DFT results

We ran transition-state theory on optB88-vdW//r2SCAN+rVV10 on the reaction O-H* + Ru(cymene)(chd) → O-Ru(cymene)(chd·H)* (Ru(cymene)(chd) = (1,3-cyclohexadiene)(p-cymene)ruthenium) at a full inhibitor layer of acetic acid (bound by AcOH + OH* → C2H3O2* + H2O; 0.7 per nm²) on methyl-functionalized amorphous SiO₂ (model of SiOCH) with 2.8 Si-CH₃/nm² and 1.4 OH/nm² (1.45 nm² cell, gas at 10 Pa) (remark: not checked against measurements; from a constrained structure, not a true saddle; one patch of a glass that a learned potential made; the product can fall back, so it assumes a further step that takes 1 s; the slab may have a lower form; with estimated vibrations) and found that its log10 of the net rate per site in s⁻¹, ignoring competing reactions (150 °C) is -13.4, its log10 of the net rate per site in s⁻¹, ignoring competing reactions (250 °C) is -11.9 and its log10 of the net rate per site in s⁻¹, ignoring competing reactions (350 °C) is -12.4.